In2NiO5 (space group R-3, no. 148) by r²SCAN+U => crystal density 6.63 g/cm³, decomposition energy (negative if stable) 147 meV per atom
TiZr2O6 (space group P2_1/c, no. 14) by r²SCAN+rVV10 => crystal density 5.40 g/cm³, decomposition energy (negative if stable) 15 meV per atom, atomization energy per atom 7.42 eV per atom
FeS (space group Cmc21) by r²SCAN+rVV10 => crystal density 4.93 g/cm³, decomposition energy (negative if stable) 24 meV per atom, atomization energy per atom 4.51 eV per atom [measured: FeS (NiAs type, P63/mmc): cohesive energy 4.14 eV per atom; FeS (phase not stated): density 4.6 g/cm³ (293 K)]
TiNiTe4 (space group P2/m, no. 10) by r²SCAN+rVV10 => crystal density 6.66 g/cm³, decomposition energy (negative if stable) 139 meV per atom, atomization energy per atom 3.71 eV per atom, DOS(EF) 0.61 per eV per atom
Hg2AgBSe4 (space group I-4, no. 82) by r²SCAN+rVV10 => crystal density 7.31 g/cm³, decomposition energy (negative if stable) 49 meV per atom, atomization energy per atom 2.88 eV per atom
Ir2Ag2O5 (space group P1, no. 1) by r2SCAN meta-GGA => crystal density 10.33 g/cm³, decomposition energy (negative if stable) 24 meV per atom, atomization energy per atom 4.46 eV per atom, DOS(EF) 0.42 per eV per atom
Ru7C (space group P3m1, no. 156) by r2SCAN meta-GGA => crystal density 11.91 g/cm³, decomposition energy (negative if stable) 57 meV per atom, atomization energy per atom 6.40 eV per atom, DOS(EF) 0.68 per eV per atom
ZrFeF7 (space group Cmme, no. 67) by r²SCAN+U+rVV10 => crystal density 4.26 g/cm³, decomposition energy (negative if stable) 31 meV per atom
ZrSnS4 (space group P21/m) by r²SCAN+rVV10 => crystal density 3.73 g/cm³, decomposition energy (negative if stable) 70 meV per atom, atomization energy per atom 4.71 eV per atom
ZrGa2AgO6 (space group C2/c, no. 15) by r2SCAN meta-GGA => crystal density 5.68 g/cm³, decomposition energy (negative if stable) 144 meV per atom, atomization energy per atom 5.20 eV per atom
SnMoO4 (space group Pmn21) by r²SCAN+U => crystal density 6.51 g/cm³
Lu2LaN3 (space group P4mm, no. 99), without spin polarization by r2SCAN meta-GGA => crystal density 9.64 g/cm³, atomization energy per atom 6.30 eV per atom, DOS(EF) 0.098 per eV per atom